crystal	space group	method	remark	result
SrAcAlO4	I4mm	HLE16	doubtful	hole mass (harmonic mean over directions) 1.835 m_e
CsRbLa2O4	P-6m2	r²SCAN	-	hole mass (harmonic mean over directions) 1.642 m_e
Ga4CO4	Cmc21	r2SCAN+D4	doubtful	hole mass (harmonic mean over directions) 0.854 m_e
Cd4AsPAt2	I-4	r²SCAN	-	hole mass (harmonic mean over directions) 0.204 m_e; highest zone-centre vibration of the computed cell 343.1 cm⁻¹; energy of mixing from Cd2PAt and Cd2AsAt in the I-42d structure 0.663 meV/atom